According to rev-vdW-DF2, Ga2PtZr (space group No. 63) (remark: doubtful: it includes the strain energy of another functional's geometry) has a heat of formation of -0.78 eV per atom. According to r2SCAN+rVV10, Pb2Si3 (space group R-3m) (on the lattice of Sn2Si3) has a density of states within about 0.2 eV of the Fermi energy of 0.059 states/eV per atom. According to DFT (r2SCAN), Mo4TaW (space group No. 65) has a maximum first-shell bond length around molybdenum of 2.762 Å. According to PET-MAD-S 1.6 (machine-learned potential), B3NP2 (space group No. 44) (+3% uniaxial strain along [010], other dimensions held) has a strain-induced change in total energy of 12.97 meV atom⁻¹ and an axial stress under uniaxial loading (tensile positive) of 14.07 GPa. According to MS-PBEl, S2SeSiY4 (space group No. 10) (remark: doubtful: it includes the strain energy of another functional's geometry) has a heat of formation of -1.72 eV per atom. At the HSE06+D3(BJ) level, laitakarite (Bi4Se3) (-3% uniaxial strain along [1-100]) shows a strain-induced change in total energy of 4.519 meV atom⁻¹ and an axial stress under uniaxial loading (tensile positive) of -1.439 GPa. At the WC level, Cu3Ge (space group No. 139) shows a heat of formation of 0.01 eV per atom. According to DD-RSH-CAM, CaHN (space group No. 107) (on the lattice of SrHN) has a calculated min. direct gap of 3.371 eV. At the DFT (r2SCAN) level, Hf2Nb2NiPd (space group P4mm) shows a density of states within about 0.4 eV of the Fermi energy of 0.766 states/eV per atom and a mixing energy relative to HfNbPd and HfNbNi in the P4/nmm structure of 9.214 meV atom⁻¹. At the PET-OMat-S (machine-learned potential) level, Ru3Ta (space group No. 221) shows an atomic volume of 14.8 Å³ per atom. At the MACE-MPA-0 (machine-learned potential) level, MgPb2Se4Sn (space group No. 6) shows a heat of formation of -0.59 eV per atom. At the DFT-PBEsol level, CrNi2Pd (space group P4/mmm) shows a magnetic moment per atom of 0.55 μB per atom. According to hybrid DFT (HSE06), Sr2MnO2Cl2 (space group I4/mmm) has a calculated energy gap of 1.40 eV. According to DFT-PBEsol, MgCu2PbTe4 (space group I-42m) (remark: without LO-TO splitting) has a highest Γ-point phonon frequency of 271 cm-1. According to DFT-PBEsol, BaCdSr2 (space group No. 139) (remark: without LO-TO splitting) has a highest Γ-point phonon frequency of 104 cm-1. According to PBEsol+DMFT, AlCo4GeIn2 (space group No. 47) has a calculated energy gap of 0.00 eV.